r2SCAN gives Hg on Zr's site in monoclinic ZrO2 in P21/c (net spin 1 μB at charge -1 and 0 μB at charge -2) (remark: one charge is never the lowest (negative U); such values missed their lab check) an emission linewidth at 0 K for electron capture by the -1 charge state of 0.48 eV.
a collision-limit estimate on ωB97M(2)//PBE0-D3(BJ) gives the gas-phase reaction Se(NHMe)2 → Se(NHMe) + NHMe (remark: not checked against measurements) a log10 of an upper bound on the high-pressure rate constant in s⁻¹ at 200 °C of -4.2, a log10 of an upper bound on the high-pressure rate constant in s⁻¹ at 300 °C of -0.1 and a log10 of an upper bound on the high-pressure rate constant in s⁻¹ at 400 °C of 2.8.
detailed balance with unit sticking on r²SCAN+rVV10//rev-vdW-DF2 predicts that chd adsorbed on Mo(111) (chd: 1,3-cyclohexadiene) (remark: the same calculation in rev-vdW-DF2 missed its lab check on binding energies) has a desorption rate constant at 200 °C, log10(k/s⁻¹) of -12.2, a desorption rate constant at 300 °C, log10(k/s⁻¹) of -7.0 and a desorption rate constant at 400 °C, log10(k/s⁻¹) of -3.3.
a mean-field microkinetic model on rev-vdW-DF2 (worse than guessing on published processes) gives ABC-type thermal ALD of TiSi₂ (A = TiBr₄, B = SiH₄, C = H₂) on the Si-terminated C54-TiSi₂(111) surface (doses: 10 Pa for 2 s then 100 Pa for 10 s then 100 Pa for 10 s, with 5 s purges) (remark: this model missed its lab check; some by-products' volatility is assumed; saturation is unsure, as dense layers rebuild the surface; rests on which adsorbates are assumed to crowd each other; the window has gaps) a lower bound of the atomic layer deposition temperature window, scanned over 50–400 °C of 100 °C and an ALD window upper limit (scan range 50–400 °C) of 400 °C.
PBEsol predicts that wurtzite Al0.75Sc0.25N with B on 8.33% of the cation sites (stress-free, one quasi-random Al32Sc12B4N48 cell, uniform polarization reversal through the layered hexagonal structure) has a spontaneous polarisation along c, taken as half the switched charge of 121.2 μC cm⁻².
r²SCAN+rVV10 predicts that a gain peak (mostly the C-H stretch of CH3 bonded to N; the higher in wavenumber of 2 such) in the infrared difference spectrum (after less before, reacting groups only, field normal to the surface, 20 cm-1 line width) of the step SiMe3(NMe2) → SiMe3* + NMe2* on bare monoclinic HfO2(-111) (1.3 nm² cell) (remark: not checked against measurements; the product may have lower forms) has a height-matched single-line IR intensity gained per simulation cell of 33 km/mol.
rev-vdW-DF2 gives Bi_Cl defect in a free-standing BiOCl monolayer (remark: a further charge may be stable) an equilibrium charge state at midgap of 2 e.
r2SCAN gives O_i defect in amorphous In-Ga-Zn oxide, cation ratio In:Ga:Zn = 2:3:1 (site hosting a peroxide anion at net defect charge 0, cation–O distances 1.89 Å (Ga) and 2.37 Å (In) for one atom, 1.94 Å (Ga) and 2.20 Å (In) for the other) (remark: a learned potential made the glass; not checked against measurements, and a related check on crystals missed; the RPA puts such levels lower in energy; one site in one model) a (-2/0) charge transition level below the CBM of 0.74 eV.
r²SCAN+rVV10 predicts that N₂H₄ on am-SiO₂ with a surface Si-CH₃ concentration of 4.1×10¹⁴ cm⁻² (adsorbed without dissociation, 0.69/nm²) (remark: not checked against measurements; one small patch, and a learned potential made the glass) has an adsorption energy (negative if bound) of -0.53 eV.
PBE0-D3(BJ)//ωB97X-D3(BJ) gives gaseous ZrCpCl2 (name: dichloro(cyclopentadienyl)zirconium) (remark: not checked against measurements) a vertical ionisation energy (VIE) of 6.95 eV, an adiabatic ionization potential of 6.87 eV and a vertical electron affinity of 0.67 eV.
r2SCAN gives the O-site N dopant in a-InGaZnO₄ (where the host O had bonds of 1.89 Å to Ga, 1.95 Å to Zn and 2.12 Å to In) (remark: a learned potential made the glass; not checked against measurements, and a related check on crystals missed; one site in one model) a reaction energy for filling the oxygen vacancy with ½N₂ (charge state 0 → -1, Fermi level at the CBM, negative if favorable) of -0.07 eV and a reaction energy for filling the oxygen vacancy with ½N₂ (charge state +2 → -1, Fermi level at the CBM, negative if favorable) of 0.27 eV.
LAK on r²SCAN geometries predicts that an In atom (neighbours O at 2.07, 2.11, 2.15, 2.19, 2.28 and 2.54 Å; nearest metal Ga at 3.12 Å; 5.23 Å from the defect) at an O vacancy (charge +1; the missing O was bonded to 3 In; nearest metals In at 2.1 Å, In at 2.3 Å, In at 3.0 Å, Zn at 3.4 Å and Zn at 3.4 Å) in amorphous In-Ga-Zn-O (In:Ga:Zn = 3:1:2) (remark: not checked against measurements; a learned potential made the glass; it may ionize in a larger cell; the isotropic part lacks core polarization; this form is never the stable one in HSE06) has an isotropic hyperfine constant A_iso of ¹¹⁵In of 72.6 MHz, a smallest-magnitude principal value of the ¹¹⁵In hyperfine tensor of 71.1 MHz, an A_mid(¹¹⁵In) (hyperfine principal value of intermediate magnitude) of 71.6 MHz and a strongest principal hyperfine coupling to the indium-115 nucleus of 75.2 MHz.